Calculated properties

DFT-r2SCAN predicts that Sn3Si5 (R3m) has a density of states within about 0.4 eV of the Fermi level of 0.032 states/eV per atom.

rev-vdW-DF2 predicts that a 2D form of CrSBr (#59) (thickness of 2 layers) has a largest spin moment on one atom of 2.886 μB.

HSE06@PBE predicts that the (001) surface of rock-salt YN (#225) (4.9 Å thick film) has an ionization potential of 3.62 eV.

DFT (LDA) gives the (11$\bar{2}$0) surface of HgGeSb$_{2}$ (#160) (9.0 Å thick film) a surface energy of 0.40 J/m2.

DFT-HSE06 gives the (001) surface of laurite (RuS$_{2}$) (8.4 Å thick film) an ionization potential of 5.68 eV.

DFT-PBEsol predicts that a neutral tungsten vacancy (VW) in RuWO$_{4}$ (#113) (supercell of 24 atoms) has a density of states within about 0.4 eV of the Fermi level of 0.336 states/eV per atom.

PBE+D3(BJ) gives a neutral tin antisite on the silicon site (SnSi) (site 1 of 3) in ordered Sn$_{0.25}$Si$_{0.75}$C (#156) (32-atom supercell, referenced to the pure elements) (remark: doubtful: it includes the strain energy of another functional's geometry) a formation energy of 2.75 eV.

DFT-PBEsol gives the (010) surface of monoclinic Ga2S3 (Cc) (9.8 Å film) an ionization potential of 6.09 eV.

DFT (LDA) predicts that a 2D form of brucite-type CdH$_{2}$O$_{2}$ (thickness of 3 layers) (remark: doubtful) has a hole mass (harmonic mean over directions) of 1.035 m_e.

DFT-PBE gives the (11$\bar{2}$0) surface of ZrSiC$_{2}$ (#186) (8.3 Å thick film) a calculated band gap of 0.97 eV.

DFT-PBE predicts that the (0001) surface of Ni3Sn-type Mg$_{0.75}$Cd$_{0.25}$ (10.1 Å thick film) has a work function of 3.83 eV.

DFT-PBE gives the (001) surface of Co$_{2}$PtSi$_{6}$ (#71) (11.5 Å thick film) a surface energy of 1.72 J/m2.

DFT-PBE gives oxygen substituting for nitrogen (ON) (next to 3 In and 3 Sc) in InSc$_{2}$N$_{3}$ (#164) (on 1 of 12 sublattice sites) a substitution energy of -2.53 eV.

DFT-PBE predicts that the (11-20) surface of VSiC2 (P3m1) (4.7 Å film) has a density of states within about 0.2 eV of the Fermi level of 0.398 states/eV per atom.

DFT-r2SCAN predicts that B substituting for C in Ti2CSn MAX phase (P63/mmc) (under +1.6% of biaxial strain in the (0001) plane (on the ordered crystal's own axes), 25% B) has a density of states within about 0.4 eV of the Fermi level of 0.428 states/eV per atom.

DFT (LDA) predicts that AlGa$_{2}$As$_{3}$ (#119) (remark: doubtful: it includes the strain energy of another functional's geometry) has a formation energy of -0.34 eV/atom.